Compound  Case  Method  Result
gaseous RuO2(OH)2⁺  doublet, cation of: dihydroxodioxoruthenium  ωB97X-D3(BJ)  shortest Ru–O bond length (central atom to ligand) 1.615 Å; maximum centre-to-ligand Ru–O distance 1.794 Å; narrowest O–Ru–O angle 103 °; largest O–Ru–O bond angle 116 °
gaseous Ru(mmp)2  mmp: 1-methoxy-2-methyl-2-propoxo  PBE0-D3(BJ)  smallest Ru-O interatomic distance, central atom to ligand 1.969 Å; upper end of the range of central Ru to ligand O distances 2.081 Å; IAO atomic charge at the Ru centre 0.82 e; atoms-in-molecules (AIM) charge of the central Ru atom 1.12 e